Calculated properties

* α-quartz SiO2, potassium-carbon pair (K_{i}–C_{O}), charge +1, spin 1, about C1 symmetry, nucleus: Si with 3 O at 1.61 to 1.63 Å and 1 C at 1.82 Å, 1.82 Å from the atom with the most spin: r2SCAN on HSE06 geometries Voronoi spin population of the atom 0.028 electrons